Calculated properties

[r²SCAN+rVV10] Pd5SnGe in P4/mmm: near-Fermi-level density of states (DOS, window half-width ≈ 0.4 eV) = 0.204 states/eV per atom